First-principles data

bare Rh(111) surface, Cl atom (bonded to 3 Rh of the surface) of reacted SiMe3Cl (split into C2H6Si (on Rh), CH3 (on Rh) and Cl (on Rh)), surface concentration Γ = 1.01 nm⁻² | PBEsol ΔSCF on r2SCAN+rVV10 geometries (remark: its lab check passed, but had no case like this; other products may be lower) | Cl 2p3/2 BE (vs. E_F, one-point calibration to experiment) 198.69 eV
hydroxylated monoclinic HfO₂(-111) surface (2.3 terminal OH/nm², 2.3 bridging OH/nm²), Cl atom (bonded to Al) of intact adsorbed AlCl3, surface concentration Γ = 0.76 nm⁻² | HSE06 ΔSCF on r2SCAN+rVV10 geometries (remark: its lab check passed, but had no case like this) | Cl 2p3/2 XPS peak position on a binding-energy scale zeroed at the adsorbate-free surface's vacuum level and calibrated with one measured line 202.92 eV
bare amorphous InGaZnO4, Cl atom (bonded to Ta; Cl-Ta 2.26 Å; one of 2 alike) of intact adsorbed TaCl5, coverage 0.86 per nm² | HSE06 ΔSCF on r2SCAN+rVV10 geometries (remark: its lab check passed, but had no case like this; one small patch, and a learned potential made the glass; partly dissociated, with a bond stretched by over 18%; a bond of the surface opens) | Cl 2p3/2 XPS peak position on a binding-energy scale zeroed at the adsorbate-free surface's vacuum level and calibrated with one measured line 205.40 eV
β-Si₃N₄(0001) surface with 6.0 NH₂ and 6.0 NH groups per nm², Cl atom (bonded to Nb; accepting 2 H bonds from N; one of 5 alike) of intact adsorbed NbCl5, surface concentration Γ = 0.67 nm⁻² | PBEsol ΔSCF on r2SCAN+rVV10 geometries (remark: its lab check passed, but had no case like this; less sure, as electrons probably drifted into a level that the hole pulls down) | Cl 2p3/2 XPS peak position on a binding-energy scale zeroed at the adsorbate-free surface's vacuum level and calibrated with one measured line 203.00 eV
α-cristobalite SiO₂(101) slab with single (Q3) silanols at a coverage of 4.9 nm⁻², Cl atom (bonded to Al; one of 5 alike) of intact adsorbed Al2Cl6, surface concentration Γ = 0.61 nm⁻² | PBEsol ΔSCF on r2SCAN+rVV10 geometries (remark: its lab check passed, but had no case like this; partly dissociated, with a bond stretched by over 18%; at best metastable, as a reacted form is lower) | Cl 2p3/2 XPS peak position on a binding-energy scale zeroed at the adsorbate-free surface's vacuum level and calibrated with one measured line 205.20 eV
Ru(0001), with a quarter layer of O in hcp hollows (2×2), Cl atom (bonded to 3 Ru of the surface) of reacted HCl (split into Cl (on Ru) and H (on Ru)), coverage 0.99 per nm² | PBEsol ΔSCF on r2SCAN+rVV10 geometries (remark: other products may be lower) | Cl 2p3/2 BE (vs. E_F, one-point calibration to experiment) 198.66 eV
clean α-Al₂O₃(0001) slab, Cl atom (bonded to Al of the surface; Cl-surface Al 2.13 Å) of reacted SiH2Cl2 (split into SiH2 (on O) and 2 × Cl (on Al)), surface concentration Γ = 0.73 nm⁻² | HSE06 ΔSCF on r2SCAN+rVV10 geometries (remark: its lab check passed, but had no case like this; other products may be lower) | Cl 2p3/2 XPS peak position on a binding-energy scale zeroed at the adsorbate-free surface's vacuum level and calibrated with one measured line 202.80 eV
clean NiSi(010) slab (Miller indices referred to the Pnma cell with b shortest), Cl atom (bonded to Si of the surface) of reacted GaCl3 (split into Cl2Ga (on Ni and Si) and Cl (on Si)), surface concentration Γ = 0.89 nm⁻² | r2SCAN ΔSCF on r2SCAN+rVV10 geometries (remark: its lab check passed, but had no case like this; the thin slab distorts; the surface is metastable, as it has a lower form; other products may be lower) | Cl 2p3/2 BE (vs. E_F, one-point calibration to experiment) 198.46 eV